DFT results

| Compound | Space group | System | Theory | Remark | Result |
|---|---|---|---|---|---|
| α-Al2O3 | R-3c | Ir on Al's site, charge +2, spin 1, about C1 symmetry, nucleus: Al with 6 O at 1.79 to 2.12 Å, 2.89 Å from the atom with the most spin | r2SCAN on HSE06 geometries | the isotropic part lacks core polarization | isotropic ²⁷Al hyperfine coupling a 5.39 MHz; axial ²⁷Al hyperfine coupling b (A∥ = a + 2b) 1.04 MHz |
| hafnium nitride (HfN) | #225 | Nb_Hf defect, element-rich limits at μi = μi(pure element) or where a vacancy formation energy reaches zero, other compounds neglected | RPBE on r2SCAN geometries | not checked against measurements | solution energy (Hf-rich, Nb from bulk Nb) 0.77 eV; solution energy (N-rich, Nb from bulk Nb) 0.00 eV |
| an O vacancy near the interface of SiO2 on Si0.5Ge0.5(001) strained to Si | - | 0.4 Å into the amorphous SiO2 from interface 1, at a site bonded to 2 Si | HSE06 | one site in one model; this method missed its lab check | isotropic Si-29 hyperfine coupling of the atom with the most spin (charge state +1) -431.5 MHz |
| non-crystalline In-Zn oxide of metal composition In:Zn = 1:5 | - | O atom (bonded to 4 Zn at 1.93 to 2.05 Å), melt-quench model no. 3, without defects | r2SCAN | such values missed their lab check; a learned potential made the glass | quadrupole coupling C_Q of ¹⁷O -0.88 MHz; field-gradient asymmetry η 0.41 |